DFT results

* Ti3IrNi3Si5 (R3m, no. 160), +1% biaxial strain in the (0001) plane: DFT-PBEsol electronic DOS in a window of about ±0.4 eV centered on the Fermi energy 0.510 states/eV per atom, E_strain 2.169 meV atom⁻¹, mean in-plane stress σ_∥ (positive = tensile) 2.550 GPa
* LaMnPtGe2 (I-4m2, no. 119): DFT (LDA) electronic DOS in a window of about ±0.4 eV centered on the Fermi energy 0.837 states/eV per atom, maximum atom-resolved spin moment 1.013 Bohr magnetons
* SrRuCoO6 (P-31m): DFT-PBEsol electronic DOS in a window of about ±0.4 eV centered on the Fermi energy 0.567 states/eV per atom, spin polarization near the Fermi level -28.21 %, maximum atom-resolved spin moment 1.129 Bohr magnetons
* Co9Cu5 (Amm2): DFT-PBEsol electronic DOS in a window of about ±0.4 eV centered on the Fermi energy 0.956 states/eV per atom, spin polarization near the Fermi level -61.02 %, maximum atom-resolved spin moment 1.584 Bohr magnetons
* Ni3GeS2 (P63/mmc): r²SCAN+D3(BJ) electronic DOS in a window of about ±0.4 eV centered on the Fermi energy 0.725 states/eV per atom
* V9Mo4 (R-3m, no. 166): DFT-PBEsol electronic DOS in a window of about ±0.4 eV centered on the Fermi energy 0.996 states/eV per atom
* CrBiS2 (C2/m, no. 12): HSE12s electronic DOS in a window of about ±0.4 eV centered on the Fermi energy 0.115 states/eV per atom, maximum atom-resolved spin moment 3.010 Bohr magnetons
* MoTi3NiSi7 (Pmm2, no. 25): vdW-DF2 electronic DOS in a window of about ±0.4 eV centered on the Fermi energy 0.585 states/eV per atom
* V5W3Pd4 (I4mm, no. 107), I4mm order with 67% unlike pairs: AM05 electronic DOS in a window of about ±0.4 eV centered on the Fermi energy 0.822 states/eV per atom
* Mg3IrO6 (R-3, no. 148): DFT-r2SCAN electronic DOS in a window of about ±0.4 eV centered on the Fermi energy 0.623 states/eV per atom
* Pt2NiCu9 (Cmmm, no. 65), +4.5% biaxial strain in the (001) plane: DFT-HSE06 electronic DOS in a window of about ±0.4 eV centered on the Fermi energy 0.280 states/eV per atom
* Ni2AgCu6Sn3 (Imm2, no. 44), at 10 GPa: DFT-PBEsol electronic DOS in a window of about ±0.4 eV centered on the Fermi energy 0.368 states/eV per atom
* ordered In0.5Al0.5Se0.25S0.75 (C2/m, no. 12), C2/m order with 60% unlike pairs: DFT (LDA) electronic DOS in a window of about ±0.4 eV centered on the Fermi energy 0.087 states/eV per atom
* NbB2 (P63/mmc), on the lattice of WB2: DFT-r2SCAN electronic DOS in a window of about ±0.4 eV centered on the Fermi energy 0.116 states/eV per atom, elastic stiffness c13 243.7 GPa, elastic stiffness c33 788.2 GPa, elastic stiffness c44 297.2 GPa
* ordered Ta0.5Nb0.5Al3 (Cmmm, no. 65): LAK electronic DOS in a window of about ±0.4 eV centered on the Fermi energy 0.145 states/eV per atom
* CrTaF6 (P4/mmm), P4/mmm order with 67% unlike pairs: DFT-r2SCAN electronic DOS in a window of about ±0.4 eV centered on the Fermi energy 0.261 states/eV per atom, spin polarization near the Fermi level -25.35 %, maximum atom-resolved spin moment 3.743 Bohr magnetons